First-principles data

DFT (PBEsol) gives Ag3Rh [P-6m2] (remark: doubtful) a spin polarization near EF of -26.45 % and a largest single-site spin moment (m_max) of 0.340 Bohr magnetons.

DFT (PBEsol) predicts that cubic perovskite BaRuO3 has a spin polarization near EF of 3.64 %.